First-principles data

Task: estimate the RPBE//rev-vdW-DF2 result for BiI3-type vanadium(III) bromide (remark: not checked against measurements; open d shells are described poorly without a U).
Answer: harmonic free energy of formation at 200 °C (from solid V and Br2 gas at 1 bar) -0.571 eV/atom, harmonic free energy of formation at 300 °C (from solid V and Br2 gas at 1 bar) -0.512 eV/atom and harmonic free energy of formation at 400 °C (from solid V and Br2 gas at 1 bar) -0.454 eV/atom

Q: What does r2SCAN+rVV10//rev-vdW-DF2 give for WCl5 (C2/m) (remark: not checked against measurements; open d shells are described poorly without a U)?
A: The harmonic free energy of formation at 200 °C (from solid W and Cl2 gas at 1 bar) is -0.782 eV/atom, the harmonic free energy of formation at 300 °C (from solid W and Cl2 gas at 1 bar) is -0.720 eV/atom and the harmonic free energy of formation at 400 °C (from solid W and Cl2 gas at 1 bar) is -0.659 eV/atom.

Q: What does optB88-vdW//rev-vdW-DF2 give for niobium pentabromide (No. 62) (remark: not checked against measurements)?
A: The harmonic free energy of formation at 200 °C (from solid Nb and Br2 gas at 1 bar) is -0.895 eV/atom, the harmonic free energy of formation at 300 °C (from solid Nb and Br2 gas at 1 bar) is -0.833 eV/atom and the harmonic free energy of formation at 400 °C (from solid Nb and Br2 gas at 1 bar) is -0.771 eV/atom.

Q: What does rev-vdW-DF2 give for Sc7P3 (No. 186) (remark: not checked against measurements)?
A: The harmonic free energy of formation at 200 °C (from solid Sc and black phosphorus) is -0.998 eV/atom, the harmonic free energy of formation at 300 °C (from solid Sc and black phosphorus) is -0.996 eV/atom and the harmonic free energy of formation at 400 °C (from solid Sc and black phosphorus) is -0.994 eV/atom.